Calculated properties

adsorbed silicon atom on the Hf/Si-terminated (001) facet of HfSi2 in the C49 structure, non-reconstructed surface
functional: r2SCAN + transition-state theory with r2SCAN vibrations
remark: this method missed its lab check on pure metals' adatoms; uses lower magnetic states in which it wasn't relaxed; this ideal face wouldn't be stable in equilibrium
log10 of the defect's own diffusion coefficient in cm²/s at 300 °C (along [100]): -6.9

P21/c monoclinic phase of Hf0.5Zr0.5O2 with Co dopants at 3.12% of cation sites and charge-neutralizing O vacancies at 1.56% of sites, no applied stress, one SQS realization with cell contents Zr16Hf15CoO63
functional: HSE06 on r2SCAN+rVV10 geometries
remark: not checked against measurements
calculated band gap (counting any defect levels): 4.47 eV

AlEt3 adsorbed on bare Pt(111), molecularly adsorbed at 0.94 per nm²
functional: r2SCAN+rVV10
remark: this method missed its lab check; counts from the monomer, though the vapour can be largely dimers; at best metastable, as a reacted form is lower in r2SCAN+rVV10
adsorption energy (negative if bound): -1.64 eV

GeH3 + F channel of gas-phase GeH3F dissociation
functional: PBE0-D3(BJ)//ωB97X-D3(BJ)
remark: not checked against measurements
bond dissociation energy at 0 K: 5.19 eV